DFT results

| Formula | Space group | Functional | Remark | Alloy formation enthalpy from the P-1 parent compounds Na4MoN2O2 and Na4MoN2S2 [meV/atom] |
|---|---|---|---|---|
| triclinic MoN2Na4OS | P1 | DFT-r2SCAN | doubtful: the cell and its end members may not have kept one structure | 7.793 |